First-principles data

## amorphous oxide with a metal composition of In:Ga:Zn = 1:4:1, In atom (bonded to 5 O; 3.18 Å from the defect) at interstitial H (charge +1; as a hydroxyl; nearest metals In at 2.5 Å, In at 2.7 Å, Ga at 3.0 Å, In at 3.2 Å and In at 3.3 Å)
r²SCAN results
remark: not checked against measurements; a learned potential made the glass; without the cell's charged background, about 0.2 eV higher per unit of positive charge; with the core hole its sign may differ
In 1s BE shift (initial state only) vs. mean In BE of the defect-free film: 0.42 eV
change in the atom's initial-state In 1s binding energy on introducing the defect: 0.06 eV

## amorphous InGaZnO4 (cooled at 270 K/ps), In atom (bonded to 6 O; to 5 O without the defect; 3.98 Å from the defect) at an O vacancy (charge +2; the missing O was bonded to 2 Ga and 1 Zn; nearest metals Ga at 2.1 Å, Ga at 2.7 Å, Zn at 2.7 Å, Ga at 3.4 Å and Zn at 3.9 Å)
r²SCAN results
remark: not checked against measurements; a learned potential made the glass; without the cell's charged background, about 0.2 eV higher per unit of positive charge; with the core hole its sign may differ
In 1s BE shift (initial state only) vs. mean In BE of the defect-free film: -0.24 eV
change in the atom's initial-state In 1s binding energy on introducing the defect: -0.19 eV

## amorphous indium-gallium oxide (3:1 In:Ga), In atom (bonded to 6 O; 2.69 Å from the defect) at interstitial H (charge -1; as a hydroxyl; nearest metals In at 2.6 Å, In at 2.7 Å, In at 2.8 Å, In at 2.9 Å and In at 3.1 Å)
r²SCAN results
remark: not checked against measurements; a learned potential made the glass; it may ionize in a larger cell; metals trap two of the electrons, and in HSE06 such forms are almost never as stable as charge +1; without the cell's charged background, about 0.2 eV higher per unit of positive charge; with the core hole its sign may differ
In 1s BE shift (initial state only) vs. mean In BE of the defect-free film: -0.06 eV
change in the atom's initial-state In 1s binding energy on introducing the defect: 0.08 eV

## amorphous oxide with a metal composition of In:Ga:Zn = 2:1:1, In atom (bonded to 4 O and 1 H; to 5 O without the defect; 2.07 Å from the defect) at an O vacancy holding one H (charge -1; as H on metal; the missing O was bonded to 3 In and 1 Ga; nearest metals In at 1.8 Å, In at 2.4 Å, Ga at 2.6 Å, In at 3.5 Å and In at 3.6 Å)
r²SCAN results
remark: not checked against measurements; a learned potential made the glass; it may ionize in a larger cell; metals trap two of the electrons, and in HSE06 such forms are almost never as stable as charge +1; includes a lasting rearrangement of the glass; without the cell's charged background, about 0.2 eV higher per unit of positive charge; with the core hole its sign may differ
In 1s BE shift (initial state only) vs. mean In BE of the defect-free film: -0.18 eV
change in the atom's initial-state In 1s binding energy on introducing the defect: 0.02 eV

## a-In2O3, In atom (with a share of the trapped electrons; neighbours O at 2.12, 2.16, 2.21, 2.35 and 2.63 Å; nearest metal In at 3.11 Å; 2.0 Å from the defect) at an O vacancy (charge 0; the missing O was bonded to 4 In; nearest metals In at 2.0 Å, In at 2.0 Å, In at 2.4 Å, In at 2.7 Å and In at 4.0 Å)
r²SCAN results
remark: not checked against measurements; a learned potential made the glass; it may ionize in a larger cell; with the core hole its sign may differ
In 1s BE shift (initial state only) vs. mean In BE of the defect-free film: 0.47 eV
change in the atom's initial-state In 1s binding energy on introducing the defect: 0.34 eV

## amorphous In-Ga-Zn oxide (In:Ga:Zn = 10:1:1), In atom (bonded to 7 O; to 6 O without the defect; 3.21 Å from the defect) at interstitial H (charge -1; as a hydroxyl; nearest metals In at 2.4 Å, In at 2.5 Å, In at 2.5 Å, In at 2.6 Å and In at 3.1 Å)
r²SCAN results
remark: not checked against measurements; a learned potential made the glass; it may ionize in a larger cell; metals trap two of the electrons, and in HSE06 such forms are almost never as stable as charge +1; includes a lasting rearrangement of the glass; without the cell's charged background, about 0.2 eV higher per unit of positive charge; with the core hole its sign may differ
In 1s BE shift (initial state only) vs. mean In BE of the defect-free film: 0.54 eV
change in the atom's initial-state In 1s binding energy on introducing the defect: 0.07 eV

## amorphous In-Ga-Zn oxide (In:Ga:Zn = 3:1:2), In atom (bonded to 5 O; 2.61 Å from the defect) at an O vacancy holding two H (charge +2; as one H on metal and a hydroxyl; the missing O was bonded to 1 In, 1 Ga and 2 Zn; nearest metals Zn at 1.7 Å, Ga at 2.0 Å, Zn at 2.1 Å, In at 3.0 Å and Ga at 3.4 Å)
r²SCAN results
remark: not checked against measurements; a learned potential made the glass; includes a lasting rearrangement of the glass; without the cell's charged background, about 0.2 eV higher per unit of positive charge; with the core hole its sign may differ
In 1s BE shift (initial state only) vs. mean In BE of the defect-free film: -0.06 eV
change in the atom's initial-state In 1s binding energy on introducing the defect: -0.29 eV

## amorphous oxide with a metal composition of In:Ga:Zn = 1:1:4, In atom (bonded to 4 O and 1 H; to 5 O without the defect; 2.20 Å from the defect) at an O vacancy holding one H (charge +1; as H on metal; the missing O was bonded to 1 In and 3 Zn; nearest metals Zn at 1.7 Å, Zn at 1.9 Å, In at 2.2 Å, Zn at 2.5 Å and Ga at 3.6 Å)
r²SCAN results
remark: not checked against measurements; a learned potential made the glass; without the cell's charged background, about 0.2 eV higher per unit of positive charge; with the core hole its sign may differ
In 1s BE shift (initial state only) vs. mean In BE of the defect-free film: 0.25 eV
change in the atom's initial-state In 1s binding energy on introducing the defect: 0.67 eV

## amorphous oxide with a metal composition of In:Ga:Zn = 2:2:1, In atom (bonded to 6 O; 2.67 Å from the defect) at interstitial H (charge -1; as a hydroxyl; nearest metals In at 2.5 Å, In at 2.7 Å, Ga at 2.8 Å, In at 2.8 Å and In at 2.9 Å)
r²SCAN results
remark: not checked against measurements; a learned potential made the glass; metals trap two of the electrons, and in HSE06 such forms are almost never as stable as charge +1; without the cell's charged background, about 0.2 eV higher per unit of positive charge; with the core hole its sign may differ
In 1s BE shift (initial state only) vs. mean In BE of the defect-free film: 0.25 eV
change in the atom's initial-state In 1s binding energy on introducing the defect: 0.18 eV

## amorphous In-Ga-Zn oxide (In:Ga:Zn = 4:1:1), In atom (bonded to 5 O; to 6 O without the defect; 2.39 Å from the defect) at an O vacancy (charge 0; the missing O was bonded to 3 In and 1 Zn; nearest metals In at 1.9 Å, In at 2.0 Å, In at 2.4 Å, Zn at 2.7 Å and Ga at 3.6 Å)
r²SCAN results
remark: not checked against measurements; a learned potential made the glass; it may ionize in a larger cell; with the core hole its sign may differ
In 1s BE shift (initial state only) vs. mean In BE of the defect-free film: 0.31 eV
change in the atom's initial-state In 1s binding energy on introducing the defect: 0.27 eV

## amorphous In-Zn oxide (In:Zn = 2:1), In atom (bonded to 5 O; 2.02 Å from the defect) at an O vacancy (charge +2; the missing O was bonded to 4 In; nearest metals In at 2.0 Å, In at 2.1 Å, In at 2.3 Å, In at 2.6 Å and In at 3.4 Å)
r²SCAN results
remark: not checked against measurements; a learned potential made the glass; without the cell's charged background, about 0.2 eV higher per unit of positive charge; with the core hole its sign may differ
In 1s BE shift (initial state only) vs. mean In BE of the defect-free film: -0.10 eV
change in the atom's initial-state In 1s binding energy on introducing the defect: 0.16 eV

## amorphous oxide with a metal composition of In:Ga:Zn = 3:1:1, In atom (bonded to 6 O; 2.99 Å from the defect) at interstitial H (charge -1; as H on metal; nearest metals Zn at 1.7 Å, In at 1.9 Å, In at 3.0 Å, In at 3.3 Å and Ga at 3.4 Å)
r²SCAN results
remark: not checked against measurements; a learned potential made the glass; usually not the lowest form at this charge; without the cell's charged background, about 0.2 eV higher per unit of positive charge; with the core hole its sign may differ
In 1s BE shift (initial state only) vs. mean In BE of the defect-free film: 0.77 eV
change in the atom's initial-state In 1s binding energy on introducing the defect: -0.02 eV

## amorphous oxide with a metal composition of In:Ga:Zn = 5:1:3, In atom (bonded to 6 O; 3.94 Å from the defect) at an O vacancy holding one H (charge -1; as H on metal; the missing O was bonded to 1 Ga and 2 Zn; nearest metals Zn at 2.0 Å, Zn at 2.0 Å, Ga at 2.1 Å, In at 2.6 Å and Ga at 3.3 Å)
r²SCAN results
remark: not checked against measurements; a learned potential made the glass; metals trap two of the electrons, and in HSE06 such forms are almost never as stable as charge +1; without the cell's charged background, about 0.2 eV higher per unit of positive charge; with the core hole its sign may differ
In 1s BE shift (initial state only) vs. mean In BE of the defect-free film: 0.22 eV
change in the atom's initial-state In 1s binding energy on introducing the defect: 0.07 eV

## amorphous indium-gallium oxide (1:1 In:Ga), In atom (with a share of the trapped electrons; neighbours O at 2.06, 2.20, 2.32, 2.38 and 2.46 Å; nearest metal In at 2.96 Å; 2.99 Å from the defect) at interstitial H (charge -1; as a hydroxyl; nearest metals In at 2.4 Å, In at 2.5 Å, Ga at 2.8 Å, In at 2.9 Å and In at 3.0 Å)
r²SCAN results
remark: not checked against measurements; a learned potential made the glass; it may ionize in a larger cell; metals trap two of the electrons, and in HSE06 such forms are almost never as stable as charge +1; includes a lasting rearrangement of the glass; without the cell's charged background, about 0.2 eV higher per unit of positive charge; with the core hole its sign may differ
In 1s BE shift (initial state only) vs. mean In BE of the defect-free film: -0.06 eV
change in the atom's initial-state In 1s binding energy on introducing the defect: 0.30 eV

## amorphous indium-zinc oxide (1:5 In:Zn), In atom (bonded to 5 O; 3.56 Å from the defect) at an O vacancy holding two H (charge +2; as one H on metal and a hydroxyl; the missing O was bonded to 3 In; nearest metals In at 2.1 Å, In at 2.2 Å, In at 2.9 Å, Zn at 3.5 Å and In at 3.6 Å)
r²SCAN results
remark: not checked against measurements; a learned potential made the glass; without the cell's charged background, about 0.2 eV higher per unit of positive charge; with the core hole its sign may differ
In 1s BE shift (initial state only) vs. mean In BE of the defect-free film: -0.27 eV
change in the atom's initial-state In 1s binding energy on introducing the defect: -0.15 eV

## amorphous indium-gallium oxide (2:1 In:Ga), In atom (bonded to 6 O; 2.71 Å from the defect) at interstitial H (charge -1; as a hydroxyl; nearest metals Ga at 2.4 Å, In at 2.7 Å, In at 2.8 Å, In at 2.8 Å and In at 3.2 Å)
r²SCAN results
remark: not checked against measurements; a learned potential made the glass; it may ionize in a larger cell; metals trap two of the electrons, and in HSE06 such forms are almost never as stable as charge +1; without the cell's charged background, about 0.2 eV higher per unit of positive charge; with the core hole its sign may differ
In 1s BE shift (initial state only) vs. mean In BE of the defect-free film: -0.41 eV
change in the atom's initial-state In 1s binding energy on introducing the defect: 0.22 eV

## amorphous oxide with a metal composition of In:Ga:Zn = 1:1:2, In atom (bonded to 4 O; 3.83 Å from the defect) at interstitial H (charge -1; as a hydroxyl; nearest metals Zn at 2.3 Å, Zn at 2.4 Å, In at 2.5 Å, Zn at 2.8 Å and Zn at 3.1 Å)
r²SCAN results
remark: not checked against measurements; a learned potential made the glass; metals trap two of the electrons, and in HSE06 such forms are almost never as stable as charge +1; without the cell's charged background, about 0.2 eV higher per unit of positive charge; with the core hole its sign may differ
In 1s BE shift (initial state only) vs. mean In BE of the defect-free film: 0.59 eV
change in the atom's initial-state In 1s binding energy on introducing the defect: -0.03 eV

## amorphous oxide with a metal composition of In:Ga:Zn = 1:2:1, In atom (with a share of the trapped electrons; neighbours O at 2.15, 2.17 and 2.18 Å; H at 2.43 Å; nearest metal Ga at 2.68 Å; 1.63 Å from the defect) at an O vacancy holding one H (charge -1; as H on metal; the missing O was bonded to 1 In and 2 Ga; nearest metals In at 1.6 Å, Ga at 1.7 Å, Ga at 2.0 Å, Zn at 3.4 Å and In at 3.8 Å)
r²SCAN results
remark: not checked against measurements; a learned potential made the glass; metals trap two of the electrons, and in HSE06 such forms are almost never as stable as charge +1; without the cell's charged background, about 0.2 eV higher per unit of positive charge; with the core hole its sign may differ
In 1s BE shift (initial state only) vs. mean In BE of the defect-free film: 0.08 eV
change in the atom's initial-state In 1s binding energy on introducing the defect: 0.03 eV

## amorphous oxide with a metal composition of In:Ga:Zn = 3:2:1, In atom (bonded to 5 O; 2.56 Å from the defect) at an O vacancy holding one H (charge +1; as H on metal; the missing O was bonded to 2 In and 2 Ga; nearest metals In at 2.0 Å, Ga at 2.3 Å, In at 2.3 Å, Ga at 2.4 Å and In at 2.9 Å)
r²SCAN results
remark: not checked against measurements; a learned potential made the glass; without the cell's charged background, about 0.2 eV higher per unit of positive charge; with the core hole its sign may differ
In 1s BE shift (initial state only) vs. mean In BE of the defect-free film: 0.28 eV
change in the atom's initial-state In 1s binding energy on introducing the defect: -0.02 eV

## amorphous oxide with a metal composition of In:Ga:Zn = 5:1:6, In atom (bonded to 5 O; 3.37 Å from the defect) at interstitial H (charge -1; as H on metal; nearest metals In at 1.8 Å, Zn at 2.2 Å, Zn at 2.5 Å, Zn at 3.2 Å and In at 3.3 Å)
r²SCAN results
remark: not checked against measurements; a learned potential made the glass; usually not the lowest form at this charge; without the cell's charged background, about 0.2 eV higher per unit of positive charge; with the core hole its sign may differ
In 1s BE shift (initial state only) vs. mean In BE of the defect-free film: -0.45 eV
change in the atom's initial-state In 1s binding energy on introducing the defect: -0.08 eV

## amorphous oxide with a metal composition of In:Ga:Zn = 1:3:6, In atom (bonded to 5 O; 3.83 Å from the defect) at an O vacancy (charge 0; the missing O was bonded to 2 Ga and 1 Zn; nearest metals Ga at 1.3 Å, Ga at 1.3 Å, Zn at 3.0 Å, Zn at 3.0 Å and Zn at 3.5 Å)
r²SCAN results
remark: not checked against measurements; a learned potential made the glass; includes a lasting rearrangement of the glass; with the core hole its sign may differ
In 1s BE shift (initial state only) vs. mean In BE of the defect-free film: 0.03 eV
change in the atom's initial-state In 1s binding energy on introducing the defect: -0.17 eV

## amorphous indium-zinc oxide (1:1 In:Zn), In atom (with a share of the trapped electrons; neighbours O at 2.10, 2.17, 2.24, 2.37 and 2.49 Å; nearest metal In at 3.07 Å; 1.82 Å from the defect) at an O vacancy holding one H (charge -1; as H on metal; the missing O was bonded to 2 In and 1 Zn; nearest metals In at 1.6 Å, In at 1.8 Å, Zn at 2.3 Å, In at 3.2 Å and In at 3.3 Å)
r²SCAN results
remark: not checked against measurements; a learned potential made the glass; the structure isn't a minimum in HSE06; it may ionize in a larger cell; metals trap two of the electrons, and in HSE06 such forms are almost never as stable as charge +1; without the cell's charged background, about 0.2 eV higher per unit of positive charge; with the core hole its sign may differ
In 1s BE shift (initial state only) vs. mean In BE of the defect-free film: 0.42 eV
change in the atom's initial-state In 1s binding energy on introducing the defect: 0.41 eV

## amorphous indium-zinc oxide (1:3 In:Zn), In atom (bonded to 5 O; to 6 O without the defect; 2.66 Å from the defect) at an O vacancy holding two H (charge +2; as one H on metal and a hydroxyl; the missing O was bonded to 3 In and 1 Zn; nearest metals Zn at 2.1 Å, In at 2.1 Å, In at 2.2 Å, In at 2.7 Å and Zn at 2.8 Å)
r²SCAN results
remark: not checked against measurements; a learned potential made the glass; without the cell's charged background, about 0.2 eV higher per unit of positive charge; with the core hole its sign may differ
In 1s BE shift (initial state only) vs. mean In BE of the defect-free film: 0.10 eV
change in the atom's initial-state In 1s binding energy on introducing the defect: 0.04 eV

## amorphous oxide with a metal composition of In:Ga:Zn = 1:3:2, In atom (bonded to 5 O; 3.78 Å from the defect) at an O vacancy holding one H (charge -1; as H on metal; the missing O was bonded to 2 In and 1 Ga; nearest metals In at 1.4 Å, In at 1.8 Å, Ga at 2.3 Å, Zn at 3.4 Å and Zn at 3.4 Å)
r²SCAN results
remark: not checked against measurements; a learned potential made the glass; metals trap two of the electrons, and in HSE06 such forms are almost never as stable as charge +1; without the cell's charged background, about 0.2 eV higher per unit of positive charge; with the core hole its sign may differ
In 1s BE shift (initial state only) vs. mean In BE of the defect-free film: -0.32 eV
change in the atom's initial-state In 1s binding energy on introducing the defect: 0.13 eV